First-principles data

Crystal & Space group & Case & Functional & V/N [A^3/atom] \\
\hline
Sc$_{3}$Zr$_{2}$Co & P6$_{3}$/mmc & - & PBE & 20.9 \\
Ru$_{3}$Co$_{2}$Ga$_{5}$ & R-3m & +3% (0001) biaxial strain & SevenNet-0 (machine-learned potential) & 13.8 \\